DFT results

Q: What does r2SCAN + SOC give for CB electrons in LiP (space group #14) (remark: The undoped crystal's own electrons and holes change the coefficient by 10 μV/K or more up to 10¹⁸ per cm³ at 900 K, and the second set's often at heavier doping and lower temperature too. Those values hang on the gap, and on giving electrons and holes the same relaxation time. r2SCAN usually makes a gap too narrow. HSE06 gives these bands a gap of 1.49 eV)?
A: The highest power factor over relaxation time (with a coefficient of at least 100 microvolt per K, 600 K) is 23 ×10¹⁰ W/(m K² s).

Task: estimate the HSE06 + SOC result for CB electrons in La2Cu2O2TeSe (space group #99).
Answer: highest power factor over relaxation time (with a coefficient of at least 100 microvolt per K, 300 K) 7.4 ×10¹⁰ W/(m K² s)

Task: estimate the r2SCAN + SOC result for CB electrons in As2Se3 (space group #2).
Answer: highest power factor over relaxation time (600 K) 19 ×10¹⁰ W/(m K² s) and highest power factor over relaxation time (900 K) 25 ×10¹⁰ W/(m K² s)

Q: What does HSE06 + SOC give for holes in the valence band of Zn5Te4Se (space group #156)?
A: The highest power factor over relaxation time (with a coefficient of at least 100 microvolt per K, 300 K) is 1.4 ×10¹⁰ W/(m K² s), the highest power factor over relaxation time (with a coefficient of at least 100 microvolt per K, 600 K) is 6.8 ×10¹⁰ W/(m K² s) and the highest power factor over relaxation time (with a coefficient of at least 100 microvolt per K, 900 K) is 16 ×10¹⁰ W/(m K² s).

Task: estimate the HSE06 + SOC result for holes in the valence band of Sr5Si2N6 (space group #15).
Answer: highest power factor over relaxation time (600 K) 15 ×10¹⁰ W/(m K² s) and highest power factor over relaxation time (900 K) 19 ×10¹⁰ W/(m K² s)

Q: What does r2SCAN + SOC give for CB electrons in MgP4O11 (space group #14)?
A: The highest power factor over relaxation time (300 K) is 3.2 ×10¹⁰ W/(m K² s), the highest power factor over relaxation time (600 K) is 8.5 ×10¹⁰ W/(m K² s) and the highest power factor over relaxation time (900 K) is 14 ×10¹⁰ W/(m K² s).

Task: estimate the r2SCAN + SOC result for holes in the valence band of Ge4Se3S (space group #31) (remark: The undoped crystal's own electrons and holes change the coefficient by 10 μV/K or more up to 10¹⁸ per cm³ at 900 K, and the second set's often at heavier doping and lower temperature too. Those values hang on the gap, and on giving electrons and holes the same relaxation time. r2SCAN usually makes a gap too narrow. HSE06 gives these bands a gap of 1.12 eV).
Answer: highest power factor over relaxation time (900 K) 110 ×10¹⁰ W/(m K² s)

Task: estimate the r2SCAN + SOC result for holes in the valence band of LaInO3 (space group #194).
Answer: highest power factor over relaxation time (600 K) 47 ×10¹⁰ W/(m K² s) and highest power factor over relaxation time (900 K) 49 ×10¹⁰ W/(m K² s)